Calculations on a selenium dopant on an oxygen site (Se_{O}) in Aurivillius-phase Bi2O9SrTa2 (space group Cmc2_1, No. 36) (site 8b, first coordination shell 1 × Ta, average site–Ta distance 1.89 Å) with r2SCAN yield a distance between Se and its nearest neighbor O in the +6 charge state of 1.74 Å, a selenium displacement from the lattice site in the +6 charge state of 1.37 Å, a distance between Se and its nearest neighbor Ta in the 0 charge state of 2.48 Å and a selenium displacement from the lattice site in the 0 charge state of 0.61 Å.